Simulation summary

## β-Si3N4(0001) (6.0 NH2/nm², 6.0 NH/nm²), N atom (in Cl5H5HfN3Si2; bonded to 2 H, Si and Hf; donating an H bond to Cl) of the adsorbed product of the step Hf-N-H* + Si2Cl6 → Hf-N-Si(SiCl3)Cl2* + HCl (earlier: HfCl4 binds at N-H and loses Cl as HCl, then NH3 replaces the grafted group's Cl with NH2, releasing HCl (three times); SiCl3 = trichlorosilyl), surface coverage 0.67 nm⁻²
PBEsol ΔSCF on r2SCAN+rVV10 geometries results
remark: not checked against measurements; the product may have lower forms
nitrogen 1s core-electron binding energy shift (ΔCEBE) from N bonded to 3 H in gaseous NH3: -3.46 eV

## GaN(0001)–Al2O3 interface structure, N atom (bonded to 3 Ga at 1.84 to 1.85 Å; 2.1 Å from the defect's centre; 6.2 Å into the GaN from the interface at the N face (000-1) of GaN) at a Ga vacancy (charge -3; 6.1 Å into the GaN from the interface at the Ga face (0001) of GaN) in a stack
r2SCAN ΔSCF on HSE06 geometries results
remark: atoms' shifts narrowly missed their lab check; one small model of the interface; the glass has partly ordered
EB(N 1s, with defect) − EB(N 1s, same atom without defect): -2.49 eV

## TiN(100) (clean surface), N atom (in C10H24N3W; bonded to 2 C and W, and to Ti of the surface) of the adsorbed product of the step W(NtBu)2(NMe2)2 → W(NtBu)2(NMe2)* + NMe2*, surface coverage 0.86 nm⁻²
PBEsol ΔSCF on r2SCAN+rVV10 geometries results
remark: not checked against measurements; the product may have lower forms
core-level N 1s binding-energy shift (relative to N bonded to 2 C and W in gaseous W(NtBu)2(NMe2)2, after adding the adsorbate-free surface's work function): -1.26 eV

## clean Ge(100)-p(2×2) with buckled dimers, N atom (bonded to 2 C and Si) of intact adsorbed SiH(NMe2)3, surface coverage 0.78 nm⁻²
r2SCAN ΔSCF on r2SCAN+rVV10 geometries results
remark: not checked against measurements
N 1s core-level shift relative to N bonded to 2 C and Si in gas-phase SiH(NMe2)3: 1.09 eV
N 1s core-electron binding-energy shift excluding final-state relaxation, relative to N coordinated by 2 C and Si in gas-phase SiH(NMe₂)₃: 2.39 eV
ΔEFS, final-state part of the N 1s CLS referenced to N bound to 2 C and Si in gaseous HSi(NMe2)3: -1.30 eV

## GaN(10-10) (clean surface), N atom (in H3N2; bonded to H and N, and to Ga of the surface) of the adsorbed product of the step N2H4 → NHNH2* + H* (N2H4 dissociates at a bond to H), surface coverage 1.01 nm⁻²
PBEsol ΔSCF on r2SCAN+rVV10 geometries results
remark: not checked against measurements; the product may have lower forms
N 1s binding energy minus that of N bonded to 2 H and N in gaseous N2H4: -2.17 eV

## (001)-oriented monoclinic HfO2 after surface hydroxylation (7.6 × 10¹⁴ OH/cm² in bridging sites), N atom (in C11H24N3Zr; bonded to 2 C and Zr, and to Hf of the surface) of reacted ZrCp(NMe2)3 (turned into C11H24N3Zr (with H from the slab, on Hf and O)), surface coverage 0.95 nm⁻²
r2SCAN ΔSCF on r2SCAN+rVV10 geometries results
remark: not checked against measurements; other products may be lower
N 1s core-level binding-energy shift relative to N bonded to 2 C and Zr in gaseous ZrCp(NMe2)3, averaged over 3 such atoms: 0.16 eV
initial-state part of the N 1s shift (relative to N bonded to 2 C and Zr in gaseous ZrCp(NMe2)3, a mean over 3 such atoms): 1.20 eV
final-state (screening) part of the N 1s shift (relative to N bonded to 2 C and Zr in gaseous ZrCp(NMe2)3, a mean over 3 such atoms): -1.04 eV

## monoclinic gallium oxide, N-Zn pair (NO–ZnGa), charge 0, on the O site with 3 Ga at 1.84 to 1.94 Å and the Ga site with 4 O at 1.84 to 1.87 Å, atom: N with 1 O at 1.57 Å, 2 Ga at 1.93 to 2.00 Å and 1 Zn at 2.00 Å, part of the defect
PBEsol ΔSCF on r2SCAN geometries results
remark: such values missed their lab check
N 1s core-level shift with respect to N_O in the -1 charge state: 3.04 eV

## model of the nitrided Si(001)–SiO2 interface, N atom (bonded to 3 Si at 1.73 to 1.83 Å; 3.2 Å from the defect's centre; 0.3 Å into the amorphous SiO2 from the interface) at a Si dangling bond (backed by three Si) with N in place of the Si (charge 0; 1.8 Å into the Si from the interface) in a stack
r2SCAN ΔSCF on HSE06 geometries results
remark: atoms' shifts narrowly missed their lab check; one small model of the interface
EB(N 1s, with defect) − EB(N 1s, same atom without defect): 0.10 eV

## Si3N4 on the polar planes of GaN, N atom (bonded to 3 Ga at 1.84 to 1.85 Å; 0.0 Å from the defect's centre; 0.9 Å into the GaN from the interface at the N face (000-1) of GaN) at an N dangling bond (backed by three Ga) (charge -1; 0.9 Å into the GaN from the interface at the N face (000-1) of GaN) in a stack
HSE06 ΔSCF results
remark: atoms' shifts narrowly missed their lab check; one small model of the interface
EB(N 1s, with defect) − EB(N 1s, same atom without defect): -2.46 eV

## OH/H-terminated Si(100)-(2×1) (one of each per dimer, all OH on the same side of the dimer row), N atom (bonded to 2 C and Hf; one of 4 alike) of intact adsorbed Hf(NEtMe)4, surface coverage 0.42 nm⁻²
PBEsol ΔSCF on r2SCAN+rVV10 geometries results
remark: not checked against measurements; the surface is metastable, as it has a lower form; at best metastable, as a reacted form is lower
EB(N 1s) − EB(N 1s of N bonded to 2 C and one Hf in gaseous TEMAH): -0.42 eV

## hydroxylated (0001) surface of wurtzite ZnO with 5.6 bridging OH groups per nm², N atom (in C4H12GaN2; bonded to 2 C and Ga, and to Zn of the surface) of the adsorbed product of the step O-H* + Ga(NMe2)3 → O-Ga(NMe2)2* + HNMe2, surface coverage 0.92 nm⁻²
HSE06 ΔSCF on r2SCAN+rVV10 geometries results
remark: not checked against measurements; the slab has an unscreened polarization field; the product may have lower forms
core-level N 1s binding-energy shift (relative to N bonded to 2 C and Ga in gaseous Ga(NMe2)3): -1.89 eV

## (-111)-oriented monoclinic ZrO2 after surface hydroxylation (4.5 × 10¹⁴ OH/cm² in bridging sites), N atom (in C2H6NZr; bonded to 2 C and Zr) of the adsorbed product of the step O-H* + (O)2Zr(NMe2)2* → (O)3Zr(NMe2)* + HNMe2 (earlier: Zr(NMe2)4 binds at O-H and loses NMe2 as HNMe2, then the grafted group loses NMe2 as HNMe2 to another O-H), surface coverage 0.75 nm⁻²
HSE06 ΔSCF on r2SCAN+rVV10 geometries results
remark: not checked against measurements; the product may have lower forms
N 1s core-level shift relative to N bonded to 2 C and Zr in gas-phase Zr(NMe2)4: -0.86 eV

## metal-insulator-metal stack of monoclinic (010) ZrO2 with (001) TiN electrodes and an additional oxygen dose of 5.5 × 10¹⁴ atoms/cm², N atom (bonded to 5 Ti at 1.97 to 2.37 Å; 3.1 Å from the defect's centre; in the electrode's outer plane) at O on N's site (in the electrode's outer plane) in a stack
LAK ΔSCF on r2SCAN geometries results
remark: atoms' shifts narrowly missed their lab check; one small model of the interface
EB(N 1s, with defect) − EB(N 1s, same atom without defect): 0.08 eV

## bare Pt(111), N atom (in C6H18N3Ti; bonded to 2 C and Ti) of the adsorbed product of the step Ti(NMe2)4 → Ti(NMe2)3* + NMe2*, coverage 0.94 per nm²
PBEsol ΔSCF on r2SCAN+rVV10 geometries results
remark: not checked against measurements; the program warned about the relaxation's electronic state; the product may have lower forms
N 1s binding energy shift with respect to N bound to 2 C and one Ti in gas-phase TDMAT (work function of the adsorbate-free surface added): 0.72 eV

## bare amorphous InGaZnO4, N atom (in C8H24N4Ta; bonded to 2 C and Ta; N-C 1.45 Å, N-Ta 2.05 Å) of the adsorbed product of the step Ta(NMe2)5 → Ta(NMe2)4* + NMe2*, coverage 0.86 per nm²
HSE06 ΔSCF on r2SCAN+rVV10 geometries results
remark: not checked against measurements; one small patch, and a learned potential made the glass; the product may have lower forms
shift of the N 1s binding energy relative to N bonded to 2 C and Ta in gaseous Ta(NMe2)5, mean over 5 alike atoms: 0.74 eV

## a-SiO2 functionalized with OH at 4.1 groups/nm², N atom (in C6H18N3Sn; bonded to 2 C and Sn; one of 3 alike) of the adsorbed product of the step O-H* + Sn(NMe2)4 → O-Sn(NMe2)3* + HNMe2, surface coverage 0.69 nm⁻²
r2SCAN ΔSCF on r2SCAN+rVV10 geometries results
remark: not checked against measurements; one small patch, and a learned potential made the glass; the surface is metastable, as it has a lower form; the product may have lower forms
N 1s core-level shift relative to N bonded to 2 C and Sn in gas-phase Sn(NMe2)4: 0.62 eV
initial-state N 1s binding-energy shift vs. N bound to 2 C and Sn in gas-phase TDMASn: 1.30 eV
core-hole screening contribution to the nitrogen 1s shift relative to N bonded to 2 C and Sn in gaseous Sn(NMe2)4: -0.68 eV

## Si3N4/Si(111) stack, N atom (bonded to 3 Si at 1.69 to 1.77 Å; 3.5 Å from the defect's centre; 0.7 Å into the amorphous Si3N4 from the interface) at an N vacancy (charge +1; 1.2 Å into the amorphous Si3N4 from the interface) in a stack
HSE06 ΔSCF results
remark: atoms' shifts narrowly missed their lab check; one small model of the interface; atoms move off their sites
ΔBE(N 1s) vs. the interior mean of defect-free amorphous Si3N4: 0.27 eV

## bare Cu(111), N atom (bonded to 2 C and P; one of 3 alike) of intact adsorbed P(NMe2)3, coverage 1.14 per nm²
PBEsol ΔSCF on r2SCAN+rVV10 geometries results
remark: not checked against measurements; the hole is probably overscreened in this small cell
core-level N 1s binding-energy shift (relative to N bonded to 2 C and P in gaseous P(NMe2)3, after adding the adsorbate-free surface's work function): 0.29 eV

## Si2N2O/Si(001) stack, N atom (bonded to 1 H at 1.02 Å and 2 Si at 1.75 Å; 4.6 Å from the defect's centre; 4.6 Å into the amorphous Si2N2O from the other interface) at an O vacancy (charge 0; 2.8 Å into the amorphous Si2N2O from the interface) in a stack
HSE06 ΔSCF results
remark: atoms' shifts narrowly missed their lab check; one small model of the interface
EB(N 1s, with defect) − EB(N 1s, same atom without defect): -0.02 eV

## cubic boron nitride, Be-H pair (Be_B–H_i), charge 0, atom: N with 1 H at 1.02 Å and 3 B at 1.56 to 1.57 Å, 1.0 Å from the defect
PBEsol ΔSCF on r2SCAN geometries results
remark: such values missed their lab check
N 1s XPS chemical shift relative to the defect-free host: 0.69 eV

## SiO2 on the polar planes of GaN, N atom (bonded to 1 Ge at 1.78 Å and 3 Ga at 2.04 to 2.06 Å; bonded to the added Ge; 1.3 Å into the GaN from the interface at the Ga face (0001) of GaN) at a Ga dangling bond (backed by three N) with Ge in place of the Ga (charge +2; 1.2 Å into the GaN from the interface at the Ga face (0001) of GaN) in a stack
PBEsol ΔSCF on HSE06 geometries results
remark: atoms' shifts narrowly missed their lab check; one small model of the interface; a final state kept from drawing electrons into an empty level
EB(N 1s, with defect) − EB(N 1s, same atom without defect): 1.85 eV
initial-state part of the defect-induced N 1s BE shift (same atom, with vs. without the defect): 2.01 eV
final-state relaxation contribution to the N 1s BE shift vs. the same atom with no defect: -0.16 eV

## Si0.5Ge0.5(100) surface with OH bound to the Si atom and H to the Ge atom of each dimer, on alternating sides of the row, N atom (in C8H26N4Sn; bonded to H, 2 C and Sn; donating an H bond to O; N-C 1.47 Å, N-Sn 2.44 Å) of reacted Sn(NMe2)4 (turned into C8H26N4Sn (with H2 from the slab, on Ge)), surface coverage 0.82 nm⁻²
PBEsol ΔSCF on r2SCAN+rVV10 geometries results
remark: not checked against measurements; one random arrangement of the alloy; other products may be lower
N 1s core-level shift relative to N bonded to 2 C and Sn in gas-phase Sn(NMe2)4: 0.78 eV

## pseudomorphic Al0.25Ga0.75N on GaN(0001), N atom (bonded to 4 Ga at 1.93 to 1.97 Å; 4.2 Å from the defect's centre; 1.6 Å into the GaN from the interface at the Ga face (0001) of GaN) at an N vacancy with added H (charge 0; 0.9 Å into the GaN from the interface at the Ga face (0001) of GaN) in a stack
HSE06 ΔSCF results
remark: atoms' shifts narrowly missed their lab check; one small model of the interface; the alloy is an ordered stand-in
EB(N 1s, with defect) − EB(N 1s, same atom without defect): -0.24 eV

## bare Ir(111), N atom (in C4H12N2Si; bonded to 2 C and Si) of reacted SiH2(NMe2)2 (split into C4H12N2Si (on Ir) and 2 × H (on Ir)), coverage 0.98 per nm²
r2SCAN ΔSCF on r2SCAN+rVV10 geometries results
remark: not checked against measurements; other products may be lower
core-level N 1s binding-energy shift (relative to N bonded to 2 C and Si in gaseous SiH2(NMe2)2, after adding the adsorbate-free surface's work function): -0.26 eV
initial-state part of the N 1s shift (relative to N bonded to 2 C and Si in gaseous SiH2(NMe2)2, after adding the adsorbate-free surface's work function): 1.81 eV
final-state (screening) part of the N 1s shift (relative to N bonded to 2 C and Si in gaseous SiH2(NMe2)2, after adding the adsorbate-free surface's work function): -2.07 eV

## SiO2 on the polar planes of Al0.25Ga0.75N, N atom (bonded to 1 Si at 1.74 Å, 1 Al at 2.00 Å and 2 Ga at 2.02 to 2.05 Å; bonded to the added Si; 1.3 Å into the Al0.25Ga0.75N from the interface at the metal face (0001) of Al0.25Ga0.75N) at a Ga dangling bond (backed by three N) with Si in place of the Ga (charge +2; 1.6 Å into the Al0.25Ga0.75N from the interface at the metal face (0001) of Al0.25Ga0.75N) in a stack
PBEsol ΔSCF on HSE06 geometries results
remark: atoms' shifts narrowly missed their lab check; one small model of the interface
EB(N 1s, with defect) − EB(N 1s, same atom without defect): 1.51 eV
initial-state part of the defect-induced N 1s BE shift (same atom, with vs. without the defect): 1.46 eV
final-state relaxation contribution to the N 1s BE shift vs. the same atom with no defect: 0.05 eV

## wurtzite aluminum nitride (P6_3mc), Zn-Zr pair (ZnAl–ZrAl), charge 0, atom: N with 2 Al at 1.86 Å, 1 Zr at 2.01 Å and 1 Zn at 2.06 Å, 2.0 Å from the defect
PBEsol ΔSCF on r2SCAN geometries results
remark: such values missed their lab check
N 1s XPS chemical shift relative to the defect-free host: -0.22 eV

## Si4O5N2/Si(001) stack, N atom (bonded to 3 Si at 1.69 to 1.75 Å; 4.0 Å from the defect's centre; 0.4 Å into the amorphous Si4O5N2 from the interface) at a regular Si-Si bond with added 2 H (charge 0; 1.0 Å into the Si from the interface) in a stack
HSE06 ΔSCF results
remark: atoms' shifts narrowly missed their lab check; one small model of the interface; a bond of the stack has broken
EB(N 1s, with defect) − EB(N 1s, same atom without defect): -0.03 eV

## Mo(110)-(2×1) with 0.5 ML of O in threefold hollow sites, N atom (in C3H8N; bonded to 2 C, and to 2 Mo of the surface) of reacted Zr(NEtMe)4 (split into C9H24N3Zr (on Mo and O) and C3H8N (on Mo)), surface coverage 0.55 nm⁻²
r2SCAN ΔSCF on r2SCAN+rVV10 geometries results
remark: not checked against measurements; other products may be lower
core-level N 1s binding-energy shift (relative to N bonded to 2 C and Zr in gaseous Zr(NEtMe)4, after adding the adsorbate-free surface's work function): 0.55 eV
initial-state part of the N 1s shift (relative to N bonded to 2 C and Zr in gaseous Zr(NEtMe)4, after adding the adsorbate-free surface's work function): 2.81 eV
final-state (screening) part of the N 1s shift (relative to N bonded to 2 C and Zr in gaseous Zr(NEtMe)4, after adding the adsorbate-free surface's work function): -2.26 eV

## SiO2 film on Si3N4, N atom (bonded to 1 H at 1.01 Å and 2 Si at 1.70 to 1.74 Å; 5.1 Å from the defect's centre; 2.9 Å into the amorphous Si3N4 from the other interface) at an N vacancy (charge -3; 5.8 Å into the amorphous Si3N4 from the interface) in a stack
HSE06 ΔSCF results
remark: atoms' shifts narrowly missed their lab check; one small model of the interface; atoms move off their sites; a lower structure may be missing
EB(N 1s, with defect) − EB(N 1s, same atom without defect): -0.65 eV

## unterminated 4H-SiC(11-20) surface, N atom (bonded to 2 C and Hf) of intact adsorbed Hf(NMe2)4, surface coverage 0.93 nm⁻²
PBEsol ΔSCF on r2SCAN+rVV10 geometries results
remark: not checked against measurements; partly dissociated, with a bond stretched by over 18%
shift of the nitrogen 1s binding energy from that of nitrogen bonded to 2 C and one Hf in tetrakis(dimethylamino)hafnium vapour: 1.42 eV

## monoclinic HfO2(001) slab confined between the (001) faces of two TaN electrodes, N atom (bonded to 1 Ta at 1.97 Å and 2 Hf at 2.02 to 2.08 Å; 0.2 Å from the defect's centre; 1.9 Å into the monoclinic HfO2(001) from the electrode's outer plane) at an O vacancy (2.0 Å into the monoclinic HfO2(001) from the electrode's outer plane) in a stack
LAK ΔSCF on r2SCAN geometries results
remark: atoms' shifts narrowly missed their lab check; one small model of the interface; the stack has a lower, rebuilt form; atoms move off their sites
EB(N 1s, with defect) − EB(N 1s, same atom without defect): -0.48 eV

## TiN(111)/orthorhombic Hf0.5Zr0.5O2/TiN(111) stack with 5.6 additional O atoms per nm², N atom (bonded to 5 Ti at 1.96 to 2.11 Å; 2.2 Å from the defect's centre; 1.1 Å into the electrode from the electrode's outer plane that the polarization points towards) at a Ti vacancy (2.3 Å into the electrode from the electrode's outer plane that the polarization points towards) in a stack
r2SCAN ΔSCF results
remark: atoms' shifts narrowly missed their lab check; one small model of the interface; the oxide has a head-to-head domain wall
EB(N 1s, with defect) − EB(N 1s, same atom without defect): -0.62 eV